Simulation summary

crystal  symmetry  case  method  remark  surface energy [J/m²]  observed
NaCaMgFeSi₄O₁₂(010) surface  C2  -  r2SCAN+U  may be polar  1.33  -
VPd6Al  P4/mmm  (113) surface  DFT (PBEsol)  -  1.95  -
zinc-blende GaAs  F-43m  (100) surface  r2SCAN meta-GGA  -  0.97  GaAs (F-43m): surface energy 0.76 J/m² (single crystal, (110) face, double cantilever beam)
rock-salt InAs  Fm-3m  (210) surface  r2SCAN meta-GGA  -  0.50  InAs (F-43m): surface energy 0.43 J/m² (single crystal, (110) face, indentation)